| crystal | system | method | remark | Si-29 contact hyperfine constant [MHz] | axial spin-dipolar term b of the ²⁹Si A-tensor (A∥ = a_iso + 2b) [MHz] |
|---|---|---|---|---|---|
| silicon-I | Pd_Si center, charge -1, spin 1/2, about C1 symmetry, nucleus: Si with 4 Si at 2.35 to 2.36 Å, 6.0 Å from the atom with the most spin | DD-PBE0 on HSE06 geometries | not the lowest state that a search found; the ground state is unsure; the isotropic part lacks core polarization | -31.1 | -3.92 |